First-principles data

Compound, Symmetry, Functional, Remark, Total magnetic moment per atom [Bohr magnetons per atom]
AgBi11In20Se48, P1, r²SCAN+rVV10, -, 0.00
RbKCO3, P21/c, HSE06, -, 0.00
NaBa17Ca9O27, Cm, PBE0, the magnetic order is undecided, 0.02
Heusler AlNi2Zr, -, r2SCAN, -, 0.00
Pd2Ti3, P4/mmm, r2SCAN, the magnetic order is undecided, 0.10
ScFe4Al8, I4/mmm, r2SCAN, -, 0.51
Ba16Cu31O32Tl, C2/m, HSE06, -, 0.00
C40 CrSi2, P6222, LDA, -, 0.00